Q: What does r2SCAN+rVV10 give for Ag2TiBr6 [P-31m, No. 162]?
A: The E_f is -0.9 eV atom⁻¹.

Q: What does r2SCAN+U give for CsMnF4 [P-62m, No. 189]?
A: The E_f is -2.9 eV atom⁻¹.